Calculations on MnHgCl2 [C2/m] (+1.6% biaxial strain in the (010) plane) with DFT-PBEsol yield a strain normal to the (010) plane of -0.485 %.
With DFT (r2SCAN), we obtain for Pd2CuSn [I4/mmm] (-1.5% biaxial strain in the (010) plane) a strain normal to the (010) plane of 2.661 %.
With DFT (r2SCAN), we obtain for InSb [Cmcm] (+1.2% biaxial strain in the (010) plane) a strain normal to the (010) plane of -0.677 %.
Calculations on Mg4YSc3Ir2 [Amm2] (-1.5% biaxial strain in the (010) plane) with DFT (r2SCAN) yield a strain normal to the (010) plane of 1.684 %.
Calculations on Bi5O12SbW [P1] (+4.5% biaxial strain in the (010) plane) with DFT (r2SCAN) yield a strain normal to the (010) plane of -2.318 %.